{"compound": "La3ScAl5Ga6", "space_group": "F222", "method": "MACE-MPA-0 (machine-learned potential)", "modulus of rigidity (Hill average) [GPa]": 39.31, "Young's modulus (Voigt–Reuss–Hill average) [GPa]": 100.5, "VRH Poisson's ratio": 0.278, "longitudinal sound speed in the polycrystalline material [km s⁻¹]": 4.888, "aggregate shear-wave velocity VS [km s⁻¹]": 2.709, "Debye temperature from elastic constants [K]": 325.8}
{"compound": "Pt3CoCu6Al2", "space_group": "Cm", "method": "DFT-r2SCAN", "ρ_calc [g cm⁻³]": 11.61, "average nearest-neighbor distance [Å]": 2.548, "unit cell dimension a [Å]": 13.33, "length of lattice vector b [Å]": 3.745, "unit-cell parameter c [Å]": 7.352, "conventional unit cell angle β [deg]": 122.7}
{"compound": "BaPdBN", "space_group": "P4/nmm", "method": "DFT-PBEsol", "formation enthalpy [eV atom⁻¹]": -0.85}
{"compound": "Ru3Ag2NiAl2", "space_group": "P4/mmm", "method": "PET-OMat-S (machine-learned potential)", "elastic constant C44 [GPa]": 90.02, "VRH Poisson's ratio": 0.360, "longitudinal sound speed in the polycrystalline material [km s⁻¹]": 4.836, "aggregate shear-wave velocity VS [km s⁻¹]": 2.263, "Debye temperature from elastic constants [K]": 311.4}